{"formula": "InS (100)/RbTmO2 (10-14) interface, lattice match 2", "xc": "r2SCAN+rVV10 with HSE06 band edges", "remark": "4f levels left out", "band offset VBM(InS) − VBM(RbTmO2) [eV]": -1.31, "band offset CBM(InS) − CBM(RbTmO2) [eV]": -4.54}
{"formula": "Fd-3m C(110) on Pnma MoO3(100)", "xc": "r2SCAN+rVV10", "ideal work of separation (W_sep) [J m-2]": 0.351, "shortest distance across the interface [Å]": 1.39}
{"formula": "Ca2Al2O5 (010)/trigonal SiO2 (10-10) interface", "xc": "r2SCAN+rVV10 with HSE06 band edges", "band offset VBM(Ca2Al2O5) − VBM(SiO2) [eV]": 2.24, "band offset CBM(Ca2Al2O5) − CBM(SiO2) [eV]": -0.338}
{"formula": "I-42d ZnGeP2(110) on P-4m2 Ga2AsP(100) [zincblende (110)]", "xc": "r2SCAN+rVV10", "ideal work of separation (W_sep) [J m-2]": 1.99, "shortest distance across the interface [Å]": 2.34, "interfacial dipole shift [eV]": 0.152}